zinc metavanadate (ZnV2O6) [Amm2] was studied in HSE06+BSE, where its exciton binding energy (lowest direct state) equals 1.331 eV and its first bright exciton energy EX equals 2.222 eV.
CsHI2 [C2/c] was studied in HSE06+BSE, where its exciton binding energy (lowest direct state) equals 1.486 eV, its first bright exciton energy EX equals 3.850 eV and its index of refraction at 589 nm (excitons included) equals 2.046.